First-principles data

crystal  space group  case  method  remark  result
4H-SiC  No. 186  nearest-neighbor Se_Si–V_Si pair, minimum-energy geometry along the jump path  DD-r²SCAN  a rival form or path lies close; not checked against measurements  relaxation volume for q = +1, EF at the VBM -5.4 Å3; V_rel (q = +1, EF = CBM) -4.9 Å3
diamond cubic Si  No. 227  Te_Si defect, lowest-energy configuration for each charge state  r²SCAN  -  relaxation volume for q = +2, EF at the VBM 14.0 Å3; V_rel (q = +2, EF = CBM) 8.3 Å3; slope of defect formation energy vs. (001) biaxial tensile strain, charge state +2, Fermi level at VBM -107 meV/%; formation energy change per unit tensile strain under [110] uniaxial stress, q = +2, EF at the valence band maximum -50 meV/%
m-HfO₂  -  Co_Hf defect, lowest-energy configuration for each charge state  r²SCAN  not checked against measurements  relaxation volume for q = -2, EF at the VBM 2.9 Å3; V_rel (q = -2, EF = CBM) 1.2 Å3